Q: What does r2SCAN give for SmPtGe [Pmmn]?
A: The D(EF) with spin-orbit interaction is 0.31 per eV per atom.

Task: estimate the r2SCAN+rVV10 result for La3TeS2 [P-3m1].
Answer: D(EF) with spin-orbit interaction 0.54 per eV per atom